Computed values

| Compound | Space group | Case | Method | G0W0 hole lifetime at 2 eV [fs] | hot-hole inelastic mean free path λh at 2 eV from one-shot GW [nm] | Electron IMFP at 5 eV (G0W0) [nm] |
|---|---|---|---|---|---|---|
| CsNi2Te2 | I4/mmm, no. 139 | start: r²SCAN | G0W0@r2SCAN | 1.4 | 0.1 | 1.2 |